DFT results

r2SCAN+rVV10 predicts that the reaction Si-O + NH3 → Si-NH2 + H-O of one molecule with one Si-O bond in amorphous SiO_x (x = 1.75) in a supercell of composition Si$_{40}$O$_{70}$ (at one 1.63 Å bond picked as typical, with the attacked Si bonded to 3 O and 1 Si, and the leaving O to 2 Si at an angle of 144° to the bond, with the molecule beside it, before it reacts) (remark: the glass is a bond-switching model) has a Si–O distance (attacked atom to leaving atom) of 1.62 Å, a Si–N distance (attacked atom to the molecule's N) of 3.81 Å, a distance between the N of the molecule and the transferred H of 1.02 Å and an interatomic distance between the departing O and the migrating H of 4.21 Å.
r2SCAN+rVV10 gives the reaction Si-O + H2S → Si-SH + H-O of one molecule with one Si-O bond in amorphous SiO2 (at one 1.62 Å bond picked as typical, with the attacked Si bonded to 4 O, and the leaving O to 2 Si at an angle of 128° to the bond, in the product) (remark: a learned potential made the glass) a Si–O distance (attacked atom to leaving atom) of 2.56 Å, a Si–S distance (attacked atom to the molecule's S) of 2.11 Å, a distance between the S of the molecule and the transferred H of 2.70 Å and an interatomic distance between the departing O and the migrating H of 0.98 Å.
r2SCAN+rVV10 gives the reaction Si-O + HCl → Si-Cl + H-O of one molecule with one Si-O bond in Si$_{2}$N$_{2}$O (amorphous) (at one 1.63 Å bond picked for a low transition state and for a low product, with the attacked Si bonded to 3 O and 1 N, and the leaving O to 2 Si at an angle of 120° to the bond, with the molecule beside it, before it reacts) (remark: a learned potential made the glass) a Si–O distance (attacked atom to leaving atom) of 1.62 Å, a Si–Cl distance (attacked atom to the molecule's Cl) of 3.28 Å, a distance between the Cl of the molecule and the transferred H of 1.32 Å and an interatomic distance between the departing O and the migrating H of 2.91 Å.
r2SCAN+rVV10 gives the reaction Si-OH + NH3 → Si-NH2 + H2O of one molecule with one Si-OH bond in amorphous SiO$_{2}$ containing one OH for every six silicon atoms (simulated as Si$_{36}$O$_{75}$H$_{6}$) (at one 1.61 Å bond picked as typical, with the attacked Si bonded to 4 O, and the leaving O to 1 H and 1 Si at an angle of 125° to the bond, with the molecule beside it, before it reacts) (remark: the glass is a bond-switching model) a Si–O distance (attacked atom to leaving atom) of 1.66 Å, a Si–N distance (attacked atom to the molecule's N) of 2.09 Å, a distance between the N of the molecule and the transferred H of 1.02 Å and an interatomic distance between the departing O and the migrating H of 2.55 Å.
r2SCAN+rVV10 predicts that the reaction Si-O + HCl → Si-Cl + H-O of one molecule with one Si-O bond in organosilica glass (SiCOH) with Si:CH3 = 3:1 (model composition Si$_{30}$C$_{10}$O$_{55}$H$_{30}$) (in the product state for one 1.65 Å bond selected for its low-energy transition state, attacked Si coordinated to 3 O and 1 C, leaving O to 2 Si at 122° to that bond) (remark: the glass is a bond-switching model) has a Si–O distance (attacked atom to leaving atom) of 4.04 Å, a Si–Cl distance (attacked atom to the molecule's Cl) of 2.07 Å, a distance between the Cl of the molecule and the transferred H of 2.12 Å and an interatomic distance between the departing O and the migrating H of 0.97 Å.
r2SCAN+rVV10 gives the reaction Si-O + H2O → Si-OH + H-O of one molecule with one Si-O bond in Y$_{2}$Si$_{2}$O$_{7}$ (amorphous) (at one 1.57 Å bond picked for a low transition state, with the attacked Si bonded to 4 O, and the leaving O to 1 Si and 1 Y at an angle of 139° to the bond, with the molecule beside it, before it reacts) (remark: a learned potential made the glass; other bonds change too) a Si–O distance (attacked atom to leaving atom) of 1.57 Å, a Si–O distance (attacked atom to the molecule's O) of 3.35 Å, a distance between the O of the molecule and the transferred H of 1.02 Å and an interatomic distance between the departing O and the migrating H of 3.37 Å.
r2SCAN+rVV10 predicts that the reaction Si-O + H2 → Si-H + H-O of one molecule with one Si-O bond in organosilicate glass (SiCOH) with two methyl groups to three Si (modelled as Si27C18O45H54) (at one 1.63 Å bond picked for a low transition state, with the attacked Si bonded to 3 O and 1 C, and the leaving O to 2 Si at an angle of 134° to the bond, with the molecule beside it, before it reacts) (remark: the glass is a bond-switching model) has a Si–O distance (attacked atom to leaving atom) of 1.63 Å, a Si···H separation of the attacked centre and the guest molecule's attacking atom of 3.32 Å, a H(attacking)–H(transferred) distance of 0.74 Å and an interatomic distance between the departing O and the migrating H of 2.55 Å.
r2SCAN+rVV10 gives the reaction Si-O + H2O → Si-OH + H-O of one molecule with one Si-O bond in amorphous SiOₓ with x = 1.5 (modelled as Si44O66) (at one 1.6 Å bond picked as typical, with the attacked Si bonded to 4 O, and the leaving O to 2 Si at an angle of 156° to the bond, in the product) (remark: the glass is a bond-switching model; the attacked bond doesn't fully break) a Si–O distance (attacked atom to leaving atom) of 1.92 Å, a Si–O distance (attacked atom to the molecule's O) of 1.68 Å, a distance between the O of the molecule and the transferred H of 3.19 Å and an interatomic distance between the departing O and the migrating H of 0.99 Å.
r2SCAN+rVV10 predicts that the reaction Si-O + HCl → Si-Cl + H-O of one molecule with one Si-O bond in amorphous phosphosilicate with a 1:8 phosphorus-to-silicon atom ratio (represented by Si$_{32}$P$_{4}$O$_{74}$) (in the activated complex for reaction at Si in 4-fold O coordination, cleaving a typical 1.62 Å bond to O that links 2 Si at an angle of 141°) (remark: the glass is a bond-switching model; other bonds change too; the highest of 2 saddles) has a Si–O distance (attacked atom to leaving atom) of 2.33 Å, a Si–Cl distance (attacked atom to the molecule's Cl) of 3.63 Å, a distance between the Cl of the molecule and the transferred H of 1.72 Å and an interatomic distance between the departing O and the migrating H of 1.07 Å.
r2SCAN+rVV10 predicts that the reaction Si-O + HF → Si-F + H-O of one molecule with one Si-O bond in MgSiO$_{3}$ (amorphous) (at one 1.7 Å bond picked as typical, with the attacked Si bonded to 4 O, and the leaving O to 2 Si and 1 Mg at angles of 110° and 111° to the bond, with the molecule beside it, before it reacts) (remark: a learned potential made the glass) has a Si–O distance (attacked atom to leaving atom) of 1.78 Å, a Si–F distance (attacked atom to the molecule's F) of 2.48 Å, a distance between the F of the molecule and the transferred H of 0.99 Å and an interatomic distance between the departing O and the migrating H of 1.47 Å.
r2SCAN+rVV10 gives the reaction Si-O + H2O → Si-OH + H-O of one molecule with one Si-O bond in Zn$_{2}$SiO$_{4}$ (amorphous) (at one 1.62 Å bond picked for a low transition state, with the attacked Si bonded to 4 O, and the leaving O to 1 Si and 2 Zn at angles of 95° and 142° to the bond, in the product) (remark: a learned potential made the glass; other bonds change too; the attacked bond doesn't fully break) a Si–O distance (attacked atom to leaving atom) of 1.72 Å, a Si–O distance (attacked atom to the molecule's O) of 1.82 Å, a distance between the O of the molecule and the transferred H of 2.33 Å and an interatomic distance between the departing O and the migrating H of 0.97 Å.
r2SCAN+rVV10 predicts that the reaction Si-O + NH3 → Si-NH2 + H-O of one molecule with one Si-O bond in Al$_{2}$SiO$_{5}$ (amorphous) (at one 1.57 Å bond picked for a low transition state, with the attacked Si bonded to 4 O, and the leaving O to 1 Si and 1 Al at an angle of 147° to the bond, in the product) (remark: a learned potential made the glass; other bonds change too; the attacked bond doesn't fully break) has a Si–O distance (attacked atom to leaving atom) of 1.71 Å, a Si–N distance (attacked atom to the molecule's N) of 1.95 Å, a distance between the N of the molecule and the transferred H of 2.73 Å and an interatomic distance between the departing O and the migrating H of 1.01 Å.